Calculated properties

Within DFT-PBEsol, the (001) surface of Mg3Pd3Ga2 (Cmcm) (19.6 Å film) is found to have an average DOS within approximately ±0.2 eV of the Fermi level of 0.337 states/eV per atom.
A sheet of Ta$_2$WMo$_2$S$_{10}$ (Cm) (1 layer) was studied in r2SCAN+D3(BJ), where its average DOS within approximately ±0.2 eV of the Fermi level equals 0.322 states/eV per atom.
Within DFT-r2SCAN, the (11-20) surface of Cr2AlC (R3m) (4.2 Å film) is found to have an average DOS within approximately ±0.2 eV of the Fermi level of 0.450 states/eV per atom, a spin polarization ratio near the Fermi energy of 8.47 % and a maximum spin magnetic moment on a single atom of 2.577 Bohr magnetons.
The (110) surface of V$_5$Mo$_4$Rh (P4/mmm) (8.6 Å film) was studied in DFT-r2SCAN, where its average DOS within approximately ±0.2 eV of the Fermi level equals 0.923 states/eV per atom.
Within DFT-PBEsol, a (110) film of ZnAl$_3$ (about 8 Å thick ({100} on the underlying cubic axes), with Cd for the outermost Al) (remark: doubtful) is found to have an average DOS within approximately ±0.2 eV of the Fermi level of 0.362 states/eV per atom.
Within DFT-HSE06, the (001) surface of CaPtSi (P2$_1$3) (9.5 Å film) is found to have an average DOS within approximately ±0.2 eV of the Fermi level of 0.453 states/eV per atom.
The (11-20) surface of IrCo2Ni (P-6m2) (7.8 Å film) was studied in DFT-HSE06, where its average DOS within approximately ±0.2 eV of the Fermi level equals 0.219 states/eV per atom, its spin polarization ratio near the Fermi energy equals 3.61 % and its maximum spin magnetic moment on a single atom equals 2.274 Bohr magnetons.
Within r2SCAN+rVV10, the (10-11) surface of NiCu$_2$Sn$_4$ (R-3m) (10.8 Å film) is found to have an average DOS within approximately ±0.2 eV of the Fermi level of 0.386 states/eV per atom.
Within DFT-PBEsol, Mg$_5$LaAg$_4$ (P4/mmm) is found to have an average DOS within approximately ±0.2 eV of the Fermi level of 0.482 states/eV per atom, a Voigt–Reuss–Hill shear modulus of 28.85 GPa, an E$_{Hill}$ of 74.40 GPa, an elastic stiffness constant C$_{11}$ of 76.75 GPa, an elastic stiffness constant C$_{12}$ of 47.84 GPa and an elastic stiffness constant C$_{13}$ of 49.95 GPa.
Within DFT (LDA), CaSn2Bi2 (Cmcm) (remark: doubtful) is found to have an average DOS within approximately ±0.2 eV of the Fermi level of 0.398 states/eV per atom.
The (101) surface of Ru$_2$CoAl$_2$ (I4/mmm) (9.0 Å film) was studied in DFT-HSE06, where its average DOS within approximately ±0.2 eV of the Fermi level equals 0.337 states/eV per atom, its spin polarization ratio near the Fermi energy equals 11.51 % and its maximum spin magnetic moment on a single atom equals 2.496 Bohr magnetons.
Within HISS+SOC, the (0001) surface of Ti2TaMo2 (R-3m) (4.6 Å film) is found to have an average DOS within approximately ±0.2 eV of the Fermi level of 0.865 states/eV per atom.